Simulation summary

When gaseous BrCl (name: bromine monochloride) is calculated with ωB97M-V without VV10//ωB97X-D3(BJ) (remark: not checked against measurements), the mean static electronic polarizability volume α′ is 5.63 Å³. When gaseous HfF2Cl (name: chlorodifluorohafnium) is calculated with ωB97M-V without VV10//ωB97X-D3(BJ) (remark: not checked against measurements), the mean static electronic polarizability volume α′ is 8.61 Å³. We ran ωB97M-V without VV10//ωB97X-D3(BJ) on gaseous MoO2Cl2(AsH3) (name: (arsine)dichlorodioxomolybdenum) (remark: not checked against measurements) and found that its mean static electronic polarizability volume α′ is 16.0 Å³. We ran ωB97M-V without VV10//ωB97X-D3(BJ) on gaseous ZrCpF2 (name: (cyclopentadienyl)difluorozirconium) (remark: not checked against measurements) and found that its mean static electronic polarizability volume α′ is 13.6 Å³. When gaseous CH3CHF (name: 1-fluoroethyl radical) is calculated with ωB97M-V without VV10//ωB97X-D3(BJ) (remark: not checked against measurements), the mean static electronic polarizability volume α′ is 4.28 Å³. When gaseous La(NH2)2 (name: diamidolanthanum) is calculated with ωB97M-V without VV10//ωB97X-D3(BJ) (remark: not checked against measurements), the mean static electronic polarizability volume α′ is 28.2 Å³. When gaseous HfCl(NH2)3 (name: triamidochlorohafnium) is calculated with ωB97M-V without VV10//ωB97X-D3(BJ) (remark: not checked against measurements), the mean static electronic polarizability volume α′ is 12.3 Å³. When gaseous TiCl(OH)2 (name: chlorodihydroxotitanium) is calculated with ωB97M-V without VV10//ωB97X-D3(BJ) (remark: not checked against measurements), the mean static electronic polarizability volume α′ is 8.57 Å³. We ran ωB97M-V without VV10//ωB97X-D3(BJ) on gaseous Bi(NH2)3 (name: triamidobismuth) (remark: not checked against measurements) and found that its mean static electronic polarizability volume α′ is 11.3 Å³. When gaseous PtF2 (name: platinum difluoride) is calculated with ωB97M-V without VV10//ωB97X-D3(BJ) (remark: not checked against measurements), the mean static electronic polarizability volume α′ is 5.11 Å³. When gaseous CF2=CH (name: 2,2-difluorovinyl radical) is calculated with ωB97M-V without VV10//ωB97X-D3(BJ) (remark: not checked against measurements), the mean static electronic polarizability volume α′ is 4.09 Å³. When gaseous IrCl3Br (name: bromotrichloroiridium) is calculated with ωB97M-V without VV10//ωB97X-D3(BJ) (remark: not checked against measurements; a ground state's spin is unsure), the mean static electronic polarizability volume α′ is 18.0 Å³. We ran ωB97M-V without VV10//ωB97X-D3(BJ) on gaseous Ti(NCO)(OMe)3 (name: (isocyanato)trimethoxotitanium) (remark: not checked against measurements) and found that its mean static electronic polarizability volume α′ is 17.2 Å³. When gaseous GeMe3(vinyl) (name: trimethyl(vinyl)germane) is calculated with ωB97M-V without VV10//ωB97X-D3(BJ) (remark: not checked against measurements), the mean static electronic polarizability volume α′ is 14.1 Å³. We ran ωB97M-V without VV10//ωB97X-D3(BJ) on gaseous HfHCl (name: chlorohydridohafnium) (remark: not checked against measurements; spin-contaminated) and found that its mean static electronic polarizability volume α′ is 11.9 Å³. When gaseous GaCpCl2 (name: dichloro(cyclopentadienyl)gallium) is calculated with ωB97M-V without VV10//ωB97X-D3(BJ) (remark: not checked against measurements), the mean static electronic polarizability volume α′ is 16.4 Å³. We ran ωB97M-V without VV10//ωB97X-D3(BJ) on gaseous GaMe2(NHMe) (name: dimethyl(methylamido)gallium) (remark: not checked against measurements) and found that its mean static electronic polarizability volume α′ is 11.5 Å³. When gaseous Mg(NMe2)2 (name: bis(dimethylamido)magnesium) is calculated with ωB97M-V without VV10//ωB97X-D3(BJ) (remark: not checked against measurements), the mean static electronic polarizability volume α′ is 14.4 Å³. We ran ωB97M-V without VV10//ωB97X-D3(BJ) on gaseous Sn(OH)(dmap) (name: (1-dimethylamino-2-propoxo)(hydroxo)tin) (remark: not checked against measurements) and found that its mean static electronic polarizability volume α′ is 17.8 Å³. We ran ωB97M-V without VV10//ωB97X-D3(BJ) on gaseous AsH2Ph (name: phenylarsine) (remark: not checked against measurements) and found that its mean static electronic polarizability volume α′ is 15.3 Å³. We ran ωB97M-V without VV10//ωB97X-D3(BJ) on gaseous In(iPr)3 (name: triisopropylindium) (remark: not checked against measurements) and found that its mean static electronic polarizability volume α′ is 22.7 Å³. We ran ωB97M-V without VV10//ωB97X-D3(BJ) on gaseous CaH (name: calcium monohydride) (remark: not checked against measurements) and found that its mean static electronic polarizability volume α′ is 18.7 Å³. We ran ωB97M-V without VV10//ωB97X-D3(BJ) on gaseous ZrF(NH2) (name: amidofluorozirconium) (remark: not checked against measurements; a ground state's spin is unsure) and found that its mean static electronic polarizability volume α′ is 13.3 Å³. When gaseous Si(OH)3(OEt) (name: ethoxytrihydroxysilane) is calculated with ωB97M-V without VV10//ωB97X-D3(BJ) (remark: not checked against measurements), the mean static electronic polarizability volume α′ is 9.50 Å³. We ran ωB97M-V without VV10//ωB97X-D3(BJ) on gaseous Si(OMe)2 (name: dimethoxosilicon) (remark: not checked against measurements) and found that its mean static electronic polarizability volume α′ is 9.55 Å³. We ran ωB97M-V without VV10//ωB97X-D3(BJ) on gaseous RhCp(C4H6) (name: (butadiene)(cyclopentadienyl)rhodium) (remark: not checked against measurements) and found that its mean static electronic polarizability volume α′ is 19.7 Å³. When gaseous HfCl4(NMe3) (name: tetrachloro(trimethylamine)hafnium) is calculated with ωB97M-V without VV10//ωB97X-D3(BJ) (remark: not checked against measurements), the mean static electronic polarizability volume α′ is 20.8 Å³. When gaseous ZnBrI (name: bromoiodozinc) is calculated with ωB97M-V without VV10//ωB97X-D3(BJ) (remark: not checked against measurements), the mean static electronic polarizability volume α′ is 12.2 Å³. When gaseous SiEt2 (name: diethylsilicon) is calculated with ωB97M-V without VV10//ωB97X-D3(BJ) (remark: not checked against measurements), the mean static electronic polarizability volume α′ is 13.0 Å³. We ran ωB97M-V without VV10//ωB97X-D3(BJ) on gaseous GaH2(NMe2) (name: (dimethylamido)dihydridogallium) (remark: not checked against measurements) and found that its mean static electronic polarizability volume α′ is 9.99 Å³. We ran ωB97M-V without VV10//ωB97X-D3(BJ) on gaseous IrFCl (name: chlorofluoroiridium) (remark: not checked against measurements) and found that its mean static electronic polarizability volume α′ is 7.59 Å³. We ran ωB97M-V without VV10//ωB97X-D3(BJ) on gaseous TaCl3(NEtMe) (name: trichloro(ethylmethylamido)tantalum) (remark: not checked against measurements) and found that its mean static electronic polarizability volume α′ is 19.7 Å³.